First-principles data

r2SCAN gives RaO$_{2}$ [I4/mmm] a computed band-gap energy of 3.0 eV.
PBE gives Li$_{12}$Cu$_{5}$Al$_{3}$ [P4/mmm] (NM calculation) a computed band-gap energy of 0.0 eV.